First-principles data

When Ca2ZrTiO6 (No. 12) is calculated with rigid-ion Morse (force field) (remark: doubtful: the cell and its end members may not have kept one structure), the energy of mixing from CaTiO3 and CaZrO3 in the Imma structure is 6.992 meV/atom.